{"formula": "LiAlO2", "sg": "P41212, No. 92", "case": "cobalt on the aluminum site (Co_Al), 1-in-8 replacement", "xc": "WC", "remark": "doubtful: it includes the strain energy of another functional's geometry", "energy of substitution [eV]": 6.2}
{"formula": "ordered MgS0.25Se0.75", "sg": "R3m, No. 160", "case": "antimony on the selenium site (Sb_Se) (site 1 of 3), 1-in-12 replacement", "xc": "MS2", "remark": "doubtful: it includes the strain energy of another functional's geometry", "energy of substitution [eV]": 3.7}
{"formula": "HfMoCN", "sg": "P3m1, No. 156", "case": "sodium on the hafnium site (Na_Hf), 1-in-9 replacement", "xc": "PBEsol", "energy of substitution [eV]": 3.1}
{"formula": "MnS", "sg": "R-3m, No. 166", "case": "nitrogen on the sulfur site (N_S), 1-in-14 replacement", "xc": "LDA", "remark": "doubtful: it includes the strain energy of another functional's geometry", "energy of substitution [eV]": 0.5}
{"formula": "CdI2-type HfS2", "case": "lutetium on the hafnium site (Lu_Hf), +3% biaxial strain in the (0001) plane, 1/9 doping", "xc": "revPBE", "remark": "doubtful: it includes the strain energy of another functional's geometry", "energy of substitution [eV]": 0.6}
{"formula": "ordered CdSe0.25Te0.75", "sg": "P3m1, No. 156", "case": "bismuth on the tellurium site (Bi_Te) (site 1 of 3), 1-in-12 replacement", "xc": "PET-OMat-S+D3(BJ) (machine-learned potential)", "energy of substitution [eV]": 1.7}
{"formula": "ordered Cd0.5Zn0.5As2", "sg": "F222, No. 22", "case": "germanium on the arsenic site (Ge_As), 1-in-16 replacement", "xc": "r²SCAN", "energy of substitution [eV]": 1.3}
{"formula": "Ga2Al2N3P", "sg": "P3m1, No. 156", "case": "silicon on the phosphorus site (Si_P), 1-in-4 replacement", "xc": "PET-OMat-S (machine-learned potential)", "energy of substitution [eV]": 1.4}
{"formula": "alpha2-Ti3Ga", "case": "manganese on the titanium site (Mn_Ti), 1-in-18 replacement", "xc": "PBEsol", "energy of substitution [eV]": 0.6}
{"formula": "Hf3ZrTi2N6", "sg": "P-1, No. 2", "case": "vanadium on the titanium site, 1-in-4 replacement", "xc": "PBEsol", "energy of substitution [eV]": 1.6}
{"formula": "Ba2CaWO6", "sg": "I4/m", "case": "La substituting for Ba, 1 in 6", "xc": "r²SCAN", "remark": "doubtful: it includes the strain energy of another functional's geometry", "energy of substitution [eV]": 0.1}
{"formula": "15R-SiC", "case": "nitrogen on the carbon site (N_C) (site 1 of 5), 1-in-20 replacement", "xc": "r²SCAN", "remark": "doubtful: it includes the strain energy of another functional's geometry", "energy of substitution [eV]": 0.0}
{"formula": "YSc3AlN5", "sg": "R3m, No. 160", "case": "sulfur on the nitrogen site (S_N) (site 1 of 5), 1-in-15 replacement", "xc": "PBEsol", "remark": "doubtful: it includes the strain energy of another functional's geometry", "energy of substitution [eV]": 1.1}
{"formula": "InAlSb2", "sg": "P-4m2", "case": "Te substituting for Sb, 1 in 16", "xc": "PBEsol", "energy of substitution [eV]": 0.3}
{"formula": "CsCl-type BeCo", "case": "iron on the beryllium site (Fe_Be), 1-in-16 replacement", "xc": "PBE", "remark": "doubtful", "energy of substitution [eV]": 0.8}
{"formula": "NbMoSSe3", "sg": "P3m1, No. 156", "case": "iodine on the selenium site (I_Se) (site 1 of 3), 1-in-12 replacement", "xc": "PET-MAD-S 1.6 (machine-learned potential)", "remark": "doubtful: it includes the strain energy of another functional's geometry", "energy of substitution [eV]": 1.2}
{"formula": "zincblende Si0.5Ge0.5", "case": "antimony on the germanium site (Sb_Ge), 1-in-16 replacement", "xc": "PBEsol", "energy of substitution [eV]": 1.1}
{"formula": "Al3Ir", "sg": "P63/mmc, No. 194", "case": "molybdenum on the aluminum site (Mo_Al), 1-in-36 replacement", "xc": "r²SCAN", "energy of substitution [eV]": 0.1}
{"formula": "Ti4AlGeC2", "sg": "P-6m2, No. 187", "case": "cadmium on the aluminum site (Cd_Al), at a (0001) biaxial strain of -1.2% (ordered structure's axes), site fraction 1/4", "xc": "PBE", "energy of substitution [eV]": 0.9}
{"formula": "InAlPAs", "sg": "P3m1, No. 156", "case": "silicon on the arsenic site (Si_As), 1-in-9 replacement", "xc": "PBE", "energy of substitution [eV]": 1.4}
{"formula": "CdSnSb2", "sg": "R3m, No. 160", "case": "selenium on the antimony site (Se_Sb) (next to 1 Cd and 3 Sn), 1-in-14 replacement", "xc": "PBE+D3", "remark": "doubtful: it includes the strain energy of another functional's geometry", "energy of substitution [eV]": -0.2}
{"formula": "Zn2SeTe", "sg": "P2", "case": "P substituting for Se (site 1 of 2), 1 in 6", "xc": "PBEsol", "energy of substitution [eV]": 1.3}
{"formula": "CaNi2Si", "sg": "P63/mmc, No. 194", "case": "zinc on the nickel site (Zn_Ni), 1-in-16 replacement", "xc": "PW91", "remark": "doubtful: it includes the strain energy of another functional's geometry", "energy of substitution [eV]": 0.4}
{"formula": "WReO6", "sg": "P4/mmm, No. 123", "case": "tantalum on the tungsten site (Ta_W), 1-in-4 replacement", "xc": "PBE", "remark": "doubtful", "energy of substitution [eV]": -1.5}